Calculated properties

Within LAK, trigonal Ag3HF2 (space group P-3m1) is found to have a DOS within ~0.2 eV of E_F of 0.063 states/eV per atom.

NbMn4Cd (space group F-43m) was studied in WC, where its DOS within ~0.2 eV of E_F equals 1.178 states/eV per atom, its spin polarization near the Fermi level equals 2.26 % and its largest atomic spin magnetic moment equals 2.244 μ_B.